At the r²SCAN with spin–orbit coupling level, Ca2Bi (I4/mmm) (remark: The undoped crystal's own electrons and holes change the coefficient by 10 μV/K or more up to 10¹⁹ per cm³ at 300 K, up to 10²⁰ at 600 K and up to 10²¹ at 900 K, and the second set's often at heavier doping and lower temperature too. Those values, of which some even have their sign reversed, hang on the gap, and on giving electrons and holes the same relaxation time. r2SCAN usually makes a gap too narrow. HSE06 gives these bands a gap of 0.44 eV) shows a thermopower of the undoped material at room temperature assuming DOS-proportional scattering of -237 μV/K, a thermopower of the undoped material at 600 K assuming DOS-proportional scattering of -196 μV/K and a thermopower of the undoped material at 900 K assuming DOS-proportional scattering of -164 μV/K.